Computed values

At the MACE-MPA-0 (machine-learned potential) level, CdHg2Zn3S6 (space group Cm) shows a G_VRH of 21.61 GPa, a VRH Young's modulus of 57.57 GPa, a Γ-point frequency of the computational cell's topmost phonon branch of 302.8 cm^-1, a Poisson's ratio from the Hill-averaged bulk and shear moduli of 0.332, a longitudinal wave velocity of the polycrystalline aggregate of 4.010 km/s and a shear sound speed (polycrystalline) of 2.012 km/s.
According to PET-OMAD-S (machine-learned potential), ordered Ti3Al0.5In0.5C (space group P4/mmm) (1:1 superlattice) has a volume per atom of 14 A^3/atom.
At the DFT (PBE) level, Ga2AlAs2Sb (space group Imm2) shows a volume per atom of 26 A^3/atom.
At the r2SCAN+D3(BJ) level, TiWSe4 (space group P-6m2) shows a density of states N(E) averaged over approximately E_F ± 0.4 eV of 0.279 states/eV per atom.
At the DFT (PBEsol) level, ordered Al0.5Ga0.5N (space group P-4m2) (2:2 superlattice) shows a volume per atom of 11 A^3/atom.
At the DFT (PBEsol) level, AgCuPdSn (space group Pmn21) shows a lattice parameter along the a axis of 4.526 Å, a b of 4.987 Å, a lattice parameter c of 5.630 Å, a theoretical density of 10.36 g/cm³, a mean distance to the closest neighbouring atom of 2.749 Å and an avg. distance from Cu to its 12 NNs of 2.818 Å.
At the rev-vdW-DF2 level, a sheet of MoTe2 (two layers, turned 180°, Te over a hollow) (remark: doubtful: two programs disagree under rev-vdW-DF2) shows an adhesion energy between the two layers of 0.282 J m-2.
At the revPBE+D3(BJ)-ATM level, a two-dimensional (2D) nanosheet of Y2Te2Se (bilayer, one layer rotated by 180°, Te directly above Y) (remark: doubtful) shows an ionization energy of 5.6 eV.
At the SevenNet-0 (machine-learned potential) level, Al2AsP (space group P3m1) (3 + 3 superlattice) shows a volume per atom of 22 A^3/atom.
At the DFT (PBEsol) level, Hf6AlSn (space group Pm-3) shows a density of states N(E) averaged over approximately E_F ± 0.4 eV of 1.080 states/eV per atom.
At the r2SCAN+rVV10 level, a sheet of CrSe2 (two layers, turned 180°, Se over Cr) shows a density of states N(E) averaged over approximately E_F ± 0.2 eV of 0.594 states/eV per atom, a spin polarization around the Fermi energy of 65.12 %, a largest on-site spin moment of 2.638 Bohr magnetons and an adhesion energy between the two layers of 0.363 J m-2.
According to PBE+D3(BJ), ordered Zr0.5Ti0.5SeS (space group P-3m1) (2:2 superlattice) has a volume per atom of 21 A^3/atom.
According to r2SCAN+D3(BJ), SbAsS2I2 (space group Pmc21) (2:2 superlattice) (remark: doubtful) has an orientationally averaged effective hole mass (harmonic average) of 0.613 m_e.
At the DFT (PBE) level, ordered GaP0.5As0.5 (space group Pmn21) shows a theoretical density of 4.582 g/cm³, a mean distance to the closest neighbouring atom of 2.407 Å, a lattice parameter along the a axis of 3.979 Å, a b of 7.963 Å, a lattice parameter c of 5.612 Å and an avg. distance from Ga to its 4 NNs of 2.436 Å.
According to PET-MAD-S 1.6 (machine-learned potential), ordered CdS0.5Te0.25Se0.25 (space group Pm) (1:1 superlattice) has a G_VRH of 14.55 GPa, a VRH Young's modulus of 39.78 GPa, a Poisson's ratio from the Hill-averaged bulk and shear moduli of 0.367, a longitudinal wave velocity of the polycrystalline aggregate of 3.630 km/s, a shear sound speed (polycrystalline) of 1.665 km/s and an elastic-constant Debye temperature T_D of 182.9 K.
At the DFT (PBE) level, Cs2AgAuO2 (space group Amm2) (2:2 superlattice) (remark: doubtful) shows an orientationally averaged effective hole mass (harmonic average) of 2.526 m_e.